DFT results

crystal  symmetry  method  c44 [GPa]  polycrystalline Poisson's ratio ν (Hill average)  longitudinal sound velocity v_l (polycrystalline) [km/s]  v_t (polycrystal) [km/s]  Debye temperature from elastic constants [K]
ordered Cs0.5Rb0.5MgSb  P4mm, No. 99  PET-OMAD-S (machine-learned potential)  8.26  0.251  2.920  1.684  171.4